First-principles data

| crystal | system | functional | remark | IR intensity per cell with the field normal to the surface [km/mol] |
|---|---|---|---|---|
| α-cristobalite SiO₂(101) with a single-silanol density of 4.9 nm⁻² | band of the O-H stretch of OH bonded to Si (mixed with the O-H stretch of weakly hydrogen-bonded OH bonded to Si; one mode per cell) at the reacting site after the step O-SiMe3* + AlMe3 → O-AlMe2* + SiMe4 (earlier: SiMe3(NMe2) binds at O-H and loses NMe2 as HNMe2), lateral cell size 1.6 nm² | rev-vdW-DF2 | not checked against measurements; the product may have lower forms | 70 |